α-cristobalite SiO2(101) with 4.9 single silanols per nm², band of the bend of CH bonded to two C (mixed with the rock of CH3 bonded to O; the 2nd highest in wavenumber of 7 such; 2 modes per cell) at the reacting site after the step O-H* + SiPh(OMe)3 → O-SiPh(OMe)2* + MeOH, 1.6 nm² cell by DFT-PBEsol (remark: such values missed their lab check in r2SCAN+rVV10; the product may have lower forms) => harmonic freq. (intensity-weighted avg.) 1161 cm⁻¹
p(2×2) buckled-dimer reconstruction of clean Si(100), gain peak (mostly the antisymmetric C-H stretch of CH3 bonded to Si) in the infrared difference spectrum (after less before, reacting groups only, field normal to the surface, 20 cm-1 line width) of the step SiMe3Cl → SiMe3* + Cl*, 1.2 nm² cell by r2SCAN+rVV10 (remark: the product may have lower forms) => ν̃_harm 3087 cm⁻¹